low-density a-InGaZnO4 (ρ = 5.53 g/cm³), O atom (bonded to 2 In, 1 Ga and 1 Zn; 3.04 Å from the defect) at an O vacancy (charge +2; the missing O was bonded to 2 In, 1 Ga and 1 Zn; nearest metals Ga at 2.0 Å, Zn at 2.0 Å, In at 2.2 Å, In at 2.7 Å and In at 2.8 Å)
functional: HSE06 on r²SCAN geometries
remark: such values missed their lab check; a learned potential made the glass
oxygen-17 quadrupolar coupling C_Q: -2.79 MHz